DFT results

r²SCANh run on RbZnAuTe2 in Cmme finished: computed band gap E_g = 2.23 eV